hybrid DFT (HSE06) gives the (10-11) surface of IrRh2In4 (R-3m) (3.8 Å film) a vacuum work function of 3.64 eV.

OFR2 predicts that the (100) facet of Ti-W-Cu-Al compound Ti2WCu4Al (P21/m, No. 11) (d_slab = 11.6 Å) has a vacuum work function of 3.38 eV.

DFT (PBEsol) gives the (110) surface of V4MoIr5 (P4/mmm) (5.8 Å film) a vacuum work function of 4.92 eV.

r2SCAN+rVV10 gives the (010) facet of Ti-Co-Cu compound Ti6CoCu5 (Cmm2, No. 35) (d_slab = 6.5 Å) a vacuum work function of 4.34 eV.

r2SCAN+rVV10 predicts that the (110) facet of platinum nickel boride (Pt2Ni3B2) (C2/m, No. 12) (d_slab = 8.4 Å) has a vacuum work function of 5.41 eV.

hybrid DFT (HSE06) gives a (10-10) slab of Co-Pd compound CoPd (slab thickness ca. 9 Å, Miller indices {211} in the underlying cubic lattice, Ir substitution at the outermost Pd positions) (remark: doubtful) a vacuum work function of 4.79 eV.

vdW-DF2 gives the (10-10) facet of calcium gold indium germanide (Ca3AuIn3Ge2) (P-62m, No. 189) (d_slab = 6.3 Å) a vacuum work function of 3.77 eV.

HSEsol predicts that the (110) facet of Nb6CP2 (C2/m, No. 12) (d_slab = 9.5 Å) has a vacuum work function of 3.70 eV.

hybrid DFT (HSE06) predicts that the (11-20) facet of InAu2SbBi2 (R3m, No. 160) (d_slab = 9.4 Å) has a vacuum work function of 4.28 eV.

DFT-LDA gives the (0001) facet of W-Ni compound WNi3 (P63/mmc, No. 194) (d_slab = 8.4 Å) a vacuum work function of 5.24 eV.

DFT (r2SCAN) gives the (010) surface of Mg13Mn (C2/m) (8.7 Å film) (remark: not the ground state) a vacuum work function of 3.51 eV.

DFT (r2SCAN) gives the (110) facet of Mg-La-Pt-Ag compound Mg4La2PtAg (Amm2, No. 38) (d_slab = 3.9 Å) a vacuum work function of 2.88 eV.

r2SCAN+rVV10 predicts that the (010) surface of Nb2Ni2GeSi (Pmc21) (14.2 Å film) has a vacuum work function of 4.23 eV.

DFT (PBEsol) predicts that the (11-20) facet of Pt-Pd-Au compound PtPd2Au (C2/m, No. 12) (d_slab = 6.9 Å) has a vacuum work function of 4.99 eV.

hybrid DFT (HSE06) predicts that the (100) facet of hafnium ruthenium silicide (HfRu2Si2) (I4/mmm, No. 139) (d_slab = 8.1 Å) has a vacuum work function of 4.86 eV.

DFT (r2SCAN) predicts that the (100) surface of Zn2Ga2Al3 (C2/m) (5.7 Å film) has a vacuum work function of 4.25 eV.

mBEEF predicts that the (101) surface of LaY4Ag (P4/mmm) (10.4 Å film) has a vacuum work function of 3.00 eV.

hybrid DFT (HSE06) predicts that the (10-10) facet of cobalt aluminum silicide (Co2AlSi2) (P-3m1, No. 164) (d_slab = 13.5 Å) has a vacuum work function of 4.63 eV.

DFT (r2SCAN) predicts that the (001) facet of strontium technetium oxide (SrTcO3) (C2/m, No. 12) (d_slab = 12.3 Å) has a vacuum work function of 3.86 eV.

DFT-LDA predicts that the (100) surface of CaNiCN (P4/nmm) (10.3 Å film) has a vacuum work function of 3.25 eV.

DFT (r2SCAN) gives the (001) facet of Ti-Nb compound Ti2Nb (I4/mmm, No. 139) (d_slab = 4.4 Å) a vacuum work function of 3.26 eV.

DFT (r2SCAN) predicts that the (100) facet of Ag-Cu compound Ag4Cu (P4/nmm, No. 129) (d_slab = 11.4 Å) has a vacuum work function of 4.19 eV.

DFT (r2SCAN) gives the (101) facet of Mg-La-Ag compound Mg2La3Ag (P4/mmm, No. 123) (d_slab = 11.0 Å) a vacuum work function of 2.81 eV.

BEEF-vdW predicts that the (100) facet of Fe-Pt-Ni compound FePtNi2 (I4/mmm, No. 139) (d_slab = 5.5 Å) has a vacuum work function of 4.99 eV.

DFT-LDA predicts that an atomically thin sheet of NbWS2Te2 (Cm, No. 8) (1 ML) (remark: doubtful) has a vacuum work function of 5.15 eV.

DFT (r2SCAN) predicts that a (001) slab of Mg-Y-Cu compound Mg4Y3Cu2 (slab thickness of about 8 Å, indexed in the ordered cell, Y atoms nearest the surface replaced with Sc) has a vacuum work function of 3.33 eV.

hybrid DFT (HSE06) predicts that the (010) facet of rubidium potassium tin antimonide (RbK2SnSb3) (Cm, No. 8) (d_slab = 10.8 Å) (remark: doubtful) has a vacuum work function of 3.21 eV.

rev-vdW-DF2 predicts that the (11-20) surface of NiAgAl3 (R3m) (8.5 Å film) has a vacuum work function of 4.32 eV.

hybrid DFT (HSE06) predicts that the (100) facet of V-W compound VW (Cmmm, No. 65) (d_slab = 4.6 Å) has a vacuum work function of 3.76 eV.

r2SCAN+D3(BJ)-ATM gives the (110) facet of tantalum niobium tungsten silicide (TaNbWSi6) (Fmm2, No. 42) (d_slab = 8.0 Å) a vacuum work function of 4.80 eV.

hybrid DFT (HSE06) predicts that the (10-10) facet of Sc-Ru-Ga compound Sc6RuGa2 (P-62m, No. 189) (d_slab = 6.6 Å) has a vacuum work function of 3.43 eV.

DFT (r2SCAN) predicts that the (100) facet of W-Pd compound WPd3 (I4/mmm, No. 139) (d_slab = 5.8 Å) has a vacuum work function of 4.79 eV.